amorphous In-Ga-Zn-O (In:Ga:Zn = 1:3:6), Ga atom (neighbours O at 1.82, 1.89 and 1.93 Å; nearest metal Zn at 2.72 Å; 2.33 Å from the defect) with the most spin in its sphere at an O vacancy holding one H (charge 0; as H on metal; the missing O was bonded to 1 In, 2 Ga and 1 Zn; nearest metals Zn at 1.7 Å, Ga at 1.9 Å, Ga at 2.3 Å, In at 2.7 Å and Ga at 3.2 Å) by LAK on r2SCAN geometries (remark: a learned potential made the glass; it may ionize in a larger cell; this form is never the stable one in HSE06) → local s spin magnetization inside the PAW sphere 0.115 electrons, p component of the local spin magnetization in the PAW sphere 0.093 electrons, spin-up minus spin-down d occupation in the atom's PAW sphere 0.012 electrons
InGaZnO4 in a low-density amorphous state at 5.53 g/cm³, In atom (neighbours O at 2.01, 2.11, 2.16, 2.17 and 2.22 Å; nearest metal Ga at 2.93 Å; 5.87 Å from the defect) at an O vacancy holding one H (charge 0; as H on metal; the missing O was bonded to 1 In, 1 Ga and 1 Zn; nearest metals Ga at 1.7 Å, Zn at 2.2 Å, In at 2.3 Å, Ga at 2.8 Å and Ga at 3.3 Å) by LAK on r2SCAN geometries (remark: a learned potential made the glass; it may ionize in a larger cell; this form is never the stable one in HSE06) → local s spin magnetization inside the PAW sphere 0.006 electrons, p component of the local spin magnetization in the PAW sphere 0.002 electrons, spin-up minus spin-down d occupation in the atom's PAW sphere 0.001 electrons
amorphous In-Ga-Zn-O (In:Ga:Zn = 2:3:1), In atom (neighbours O at 2.05, 2.10, 2.14, 2.40 and 2.49 Å; nearest metal Ga at 3.15 Å; 2.13 Å from the defect) at an O vacancy holding one H (charge 0; as H on metal; the missing O was bonded to 2 In and 2 Ga; nearest metals Ga at 2.0 Å, In at 2.1 Å, Ga at 2.2 Å, In at 2.2 Å and Zn at 3.4 Å) by HSE06 on r2SCAN geometries (remark: a learned potential made the glass; it may ionize in a larger cell; this form is never the stable one in HSE06) → local s spin magnetization inside the PAW sphere 0.026 electrons, p component of the local spin magnetization in the PAW sphere 0.010 electrons, spin-up minus spin-down d occupation in the atom's PAW sphere 0.003 electrons
a-GaZnO (Ga:Zn = 1:2), Zn atom (neighbours O at 1.90, 2.00, 2.05 and 2.16 Å; nearest metal Zn at 2.78 Å; 5.09 Å from the defect) at an O vacancy holding one H (charge 0; as H on metal; the missing O was bonded to 1 Ga and 3 Zn; nearest metals Ga at 2.0 Å, Zn at 2.0 Å, Zn at 2.3 Å, Zn at 2.4 Å and Ga at 3.6 Å) by r²SCAN (remark: a learned potential made the glass; this form is never the stable one in HSE06) → local s spin magnetization inside the PAW sphere 0.002 electrons, p component of the local spin magnetization in the PAW sphere 0.001 electrons, spin-up minus spin-down d occupation in the atom's PAW sphere 0.001 electrons
a-GaZnO (Ga:Zn = 2:1), O atom (neighbours Ga at 1.84 Å (which has 4 O), Ga at 1.94 Å (4 O), Zn at 2.08 Å (4 O); 2.67 Å from the defect) at an O vacancy holding two H (charge +1; as H2; the missing O was bonded to 2 Ga and 2 Zn; nearest metals Ga at 2.2 Å, Ga at 2.3 Å, Zn at 2.3 Å, Zn at 2.4 Å and Zn at 3.4 Å) by r²SCAN (remark: a learned potential made the glass; this form is never the stable one in HSE06) → local s spin magnetization inside the PAW sphere 0.008 electrons, p component of the local spin magnetization in the PAW sphere 0.040 electrons
amorphous In-Ga-Zn oxide (In:Ga:Zn = 2:1:2), Zn atom (neighbours O at 1.90 and 1.99 Å; H at 1.69 Å; nearest metal In at 2.77 Å; 1.69 Å from the defect) at an O vacancy holding one H (charge 0; as H on metal; the missing O was bonded to 2 In and 1 Zn; nearest metals Zn at 1.8 Å, In at 2.2 Å, In at 2.3 Å, Zn at 2.9 Å and Ga at 3.5 Å) by r²SCAN (remark: a learned potential made the glass; it may ionize in a larger cell; this form is never the stable one in HSE06) → local s spin magnetization inside the PAW sphere 0.053 electrons, p component of the local spin magnetization in the PAW sphere 0.060 electrons, spin-up minus spin-down d occupation in the atom's PAW sphere 0.006 electrons
a-InGaO (In:Ga = 1:1), O atom (neighbours Ga at 1.84 Å (which has 4 O), In at 2.05 Å (3 O), In at 2.19 Å (5 O); 1.9 Å from the defect) at an O vacancy with one H 3.4 Å away (charge 0; as H on metal; the missing O was bonded to 3 In and 1 Ga; the metals nearest to the vacant site are In at 1.6 Å, Ga at 2.2 Å, In at 2.3 Å, In at 3.3 Å and Ga at 3.6 Å) by r²SCAN (remark: a learned potential made the glass; this form is never the stable one in HSE06) → local s spin magnetization inside the PAW sphere 0.004 electrons, p component of the local spin magnetization in the PAW sphere 0.073 electrons
a-InGaO (In:Ga = 1:2), O atom (neighbours Ga at 1.80 Å (which has 3 O), In at 2.10 Å (6 O), In at 2.24 Å (7 O); 2.86 Å from the defect) at an O vacancy with one H 2.4 Å away (charge 0; as H on metal; the missing O was bonded to 2 In and 1 Ga; the metals nearest to the vacant site are Ga at 1.7 Å, In at 2.0 Å, In at 2.6 Å, In at 3.1 Å and Ga at 3.5 Å) by LAK on r2SCAN geometries (remark: a learned potential made the glass; this form is never the stable one in HSE06) → local s spin magnetization inside the PAW sphere 0.006 electrons, p component of the local spin magnetization in the PAW sphere 0.054 electrons